DFT results

According to r2SCAN on HSE06 geometries, Fe_Ga-Sn_Ga in GaN (gallium nitride) (charge +1, spin 5/2, about Cs symmetry, nucleus: N with 2 Ga at 1.96 Å, 1 Fe at 1.99 Å and 1 Sn at 2.04 Å, 1.99 Å from the atom with the most spin) (remark: in a test radical the isotropic part was over 25% off the all-electron value) has an a_iso(¹⁴N) of 6.52 MHz and a dipolar hyperfine coupling T of ¹⁴N (A∥ = A_iso + 2T) of 1.02 MHz.
According to DD-PBE0 on HSE06 geometries, Hf_Al-Zr_Al in AlN (aluminum nitride) (charge 0, spin 1, about Cs symmetry, nucleus: N with 2 Al at 1.82 Å, 1 Hf at 2.10 Å and 1 Zr at 2.11 Å, 2.11 Å from the atom with the most spin) (remark: the ground state is unsure) has an a_iso(¹⁴N) of -1.99 MHz, a dipolar hyperfine coupling T of ¹⁴N (A∥ = A_iso + 2T) of -1.13 MHz, a ¹⁴N NQCC of -0.64 MHz and an integrated spin magnetization in the atom's Voronoi volume of 0.118 electrons.
At the DD-PBE0 on HSE06 geometries level, C on B's site next to Mg on B's site in BN (F-43m) (charge +1, spin 1/2, about Cs symmetry, nucleus: N with 4 B at 1.56 to 1.57 Å, 2.33 Å from the atom with the most spin, mean of 2 alike) shows an a_iso(¹⁴N) of 5.01 MHz, a dipolar hyperfine coupling T of ¹⁴N (A∥ = A_iso + 2T) of 4.61 MHz, a ¹⁴N NQCC of 0.60 MHz and an integrated spin magnetization in the atom's Voronoi volume of 0.071 electrons.
According to HSE06, a Se_N center in β-silicon nitride (P6_3/m) (charge +2, spin 1/2, on the N site with 3 Si at a mean 1.73 Å, about C3h symmetry, nucleus: N with 3 Si at 1.78 Å, 2.75 Å from the atom with the most spin, mean of 2 alike) has an a_iso(¹⁴N) of 19.9 MHz, a dipolar hyperfine coupling T of ¹⁴N (A∥ = A_iso + 2T) of 10.1 MHz, a ¹⁴N NQCC of -0.98 MHz, a η_EFG of 0.00, an integrated spin magnetization in the atom's Voronoi volume of 0.185 electrons and an atomic s spin population ρs (PAW sphere) of 0.009 electrons.
According to r2SCAN on HSE06 geometries, N_O-Y_Zr in ordered Hf0.5Zr0.5O2 (Pc) (polar orthorhombic phase, Hf and Zr in alternate (001) planes, charge +3, spin 1/2, on the O site with 1 Hf and 2 Zr at a mean 2.11 Å, about C1 symmetry, nucleus: N with 2 O at 1.33 to 1.35 Å, 2 Hf at 2.25 to 2.72 Å and 1 Y at 2.35 Å, part of the defect and with the most spin) (remark: in a test radical the isotropic part was over 25% off the all-electron value) has an a_iso(¹⁴N) of 41.4 MHz and a dipolar hyperfine coupling T of ¹⁴N (A∥ = A_iso + 2T) of 33.7 MHz.